{"compound": "monoclinic Zr3Ir6Fe2Co", "space_group": "No. 12", "method": "PBEsol", "a-axis lattice constant [Å]": 9.416, "b-axis lattice constant [Å]": 5.529, "c [Å]": 6.716, "density ρ [g/cm3]": 15.18, "average nearest-neighbor distance ⟨dNN⟩ [Å]": 2.705, "lattice angle β of the conventional cell [deg]": 91.57}
{"compound": "triclinic MgAs4O8", "space_group": "No. 2", "method": "HSE06", "remark": "doubtful: it relaxed to a cell whose proportions differ from the given one's by over 8%", "minimum optical phonon frequency ω_min at the Γ point (imaginary modes negative) [cm^-1]": -211.0}